1. Pb2ZrTiO6 [P4mm], +2.4% biaxial strain in the (001) plane, other dimensions held: LDA hole mass (harmonic mean over directions) 0.598 m_e
2. ZrHfS4 [P2/m]: PBEsol hole mass (harmonic mean over directions) 0.618 m_e
3. TiSiC2 [P6_3mc], (0001) biaxial strain, ε = +1.5%: mBJ hole mass (harmonic mean over directions) 0.636 m_e
4. SnCs2GeBr3Cl3 [Pmmm], biaxially strained by +3% in the (001) plane, cell otherwise fixed: PBEsol (remark: doubtful: the gap is so narrow that the bands may be inverted) hole mass (harmonic mean over directions) 0.062 m_e
5. TaLi5O5 [C2/m]: LDA (remark: doubtful) hole mass (harmonic mean over directions) 1.727 m_e
6. TiHfSr2O6 [P4/mmm], biaxially strained by +4.5% in the (110) plane, cell otherwise fixed: PBE (remark: doubtful) hole mass (harmonic mean over directions) 1.434 m_e
7. Ag3Na3K2Se4 [Cm], (001) biaxial strain, ε = +1%: PBE (remark: doubtful) hole mass (harmonic mean over directions) 0.836 m_e
8. Au3RbSe2 [P-3m1], (0001) biaxial strain, ε = +1.2%: PBEsol hole mass (harmonic mean over directions) 0.383 m_e, energy relative to the unstrained cell 0.566 meV/atom, mean in-plane stress, positive in tension 0.271 GPa
9. Al4Ga2PAs5 [Cm]: PW91 hole mass (harmonic mean over directions) 0.232 m_e
10. double perovskite TiLa2MgO6: PBE (remark: doubtful) hole mass (harmonic mean over directions) 1.312 m_e
11. Mo2W2Se7Te [P3m1]: vdW-DF-C09 hole mass (harmonic mean over directions) 1.466 m_e
12. ZrHf3O8 [C2/m]: LDA hole mass (harmonic mean over directions) 1.921 m_e
13. B6N5P [P-6m2]: PBE+D3(BJ) hole mass (harmonic mean over directions) 0.106 m_e
14. AlGa2ScO6 [R3]: LDA hole mass (harmonic mean over directions) 1.970 m_e, shear modulus (Hill average) 102.0 GPa, Young's modulus (Hill average) 266.3 GPa, elastic constant C11 393.0 GPa, elastic constant C12 184.2 GPa
15. ZnSiN2 [P3m1]: PBE hole mass (harmonic mean over directions) 0.589 m_e, shear modulus (Hill average) 91.48 GPa, Young's modulus (Hill average) 232.3 GPa, elastic constant C11 300.8 GPa, elastic constant C12 114.5 GPa
16. GaAl4YN6 [P3m1]: r²SCAN+rVV10 (remark: doubtful) hole mass (harmonic mean over directions) 0.884 m_e
17. rocksalt CsI, (001) biaxial strain, ε = -1.5%: PBE+D3(BJ)+SOC hole mass (harmonic mean over directions) 1.004 m_e, energy relative to the unstrained cell 2.497 meV/atom, mean in-plane stress, positive in tension -0.488 GPa
18. K2NaAlF6 [Fm-3m]: PBE+D3(BJ) (remark: doubtful) hole mass (harmonic mean over directions) 3.678 m_e
19. H2S [P4_2nm]: rev-vdW-DF2 (remark: doubtful) hole mass (harmonic mean over directions) 1.212 m_e
20. TiSi5N8 [I-4]: GFN1-xTB (tight binding) (remark: doubtful) hole mass (harmonic mean over directions) 2.779 m_e
21. AlScN2 [P4/mmm]: LDA hole mass (harmonic mean over directions) 0.271 m_e
22. ZnS [P63mc], +0.8% biaxial strain in the (0001) plane: PBEsol hole mass (harmonic mean over directions) 0.392 m_e, energy relative to the unstrained cell 0.954 meV/atom, mean in-plane stress, positive in tension 1.259 GPa; vs observed: unstrained ZnS (phase not stated): hole mass 0.57 m_e (weighted average)
23. HFeO2 [P-1], at 4 GPa: PBEsol hole mass (harmonic mean over directions) 1.084 m_e, largest spin moment on one atom 3.586 μB; vs observed: HFeO2 (α (goethite), Pnma) at ambient pressure: ordered moment 4 μB (for Fe)
24. Cu2Cs2Br3Cl3 [Fmm2], same cell size and shape as Cs2Au2Br3Cl3: PBEsol hole mass (harmonic mean over directions) 0.601 m_e